Computed values

SiC (space group P3m1), at 3 GPa by HSE06@PBE -> calculated minimum direct energy gap 3.923 eV [measured: SiC (cubic, F-43m) at ambient pressure: smallest direct gap = 6.0 eV (300 K)]
GaAl2PAs2 (space group P3m1), -1% (0001) biaxial strain by PBE0@PBE -> calculated minimum direct energy gap 3.037 eV